At the HSE06 level, Sc11GaAl12N24 in Pm shows a calculated band gap with spin-orbit coupling of 4.41 eV, a density of 3.52 g/cm³ and an energy above competing phases of 187 meV/atom.